DFT results

crystal	symmetry	method	remark	computed band gap [eV]	observed
BaMgS2	Pmmn	r²SCAN+rVV10	-	2.63	-
Na2Si2Se5	Cmcm	hybrid DFT (HSE06)	-	3.49	-
Ga2Pd4ScZr	P-6m2	DFT (r2SCAN)	-	0.00	-
Al4CuNi2	R-3m	DFT (r2SCAN)	-	0.00	-
CsOsP2Rh	I-4m2	hybrid DFT (HSE06)	-	0.00	-
K4Ce3PmS8	R-3m	r²SCAN+rVV10	4f levels left out	0.74	-
γ-O3U	I41/amd	hybrid DFT (HSE06)	-	3.77	O3U (phase not stated): band gap = 2.3 eV
AgF5H4	I41/a	DFT (r2SCAN)	-	3.50	-
Ba2PdIr3O12	R-3m	hybrid DFT (HSE06)	-	0.00	-
C2CoFeLi6O14P2	Pm	hybrid DFT (HSE06)	-	3.41	-
Cs2Bi(CO3)2	C2/m	DFT (r2SCAN)	-	1.56	-
SrTi2O5	C2	GW (G0W0 from r²SCAN)	-	3.97	-
H2O5Pa2Rb3	I4/mmm	hybrid DFT (HSE06)	-	0.00	-
F8Na6V	Fm-3m	r²SCAN+U	-	2.18	-
Br5FRb6	C2/m	hybrid DFT (HSE06)	-	5.46	-
In5IrRh4	P4/mmm	hybrid DFT (HSE06)	-	0.00	-
Ge3Sc2Zn3	Pmmm	DFT (r2SCAN)	-	0.00	-
AcN3Zn3	P63/m	hybrid DFT (HSE06)	-	1.50	-
AlF7Na2Ni weberite	-	hybrid DFT (HSE06)	-	6.55	-
Al2Au9Ca	I41/amd	DFT (r2SCAN)	-	0.00	-
HfLi4O6Pt	C2	hybrid DFT (HSE06)	-	4.08	-
C10H14CoN8O2	C2/m	hybrid DFT (HSE06)	-	4.30	-
H6IrLa	R-3m	hybrid DFT (HSE06)	-	3.31	-
Ba2La2O13Si4	P-1	DFT (r2SCAN)	-	5.66	-
Fr2TlPdF6	Fm-3m	hybrid DFT (HSE06)	-	1.62	-
Sr3In2Sn2	Immm	DFT (r2SCAN)	-	0.00	-
BiO7P2	P21	hybrid DFT (HSE06)	-	0.00	-
Ti2VTe4	C2/m	hybrid DFT (HSE06)	-	0.05	-
K2TaPN4	I-4	hybrid DFT (HSE06)	-	4.09	-
Co2(SeO3)F2	Pnma	hybrid DFT (HSE06)	-	4.85	-
C10H9ClN2O	P-1	hybrid DFT (HSE06)	-	4.00	-
ordered CsSe0.5S0.5	P21/c	hybrid DFT (HSE06)	-	2.78	-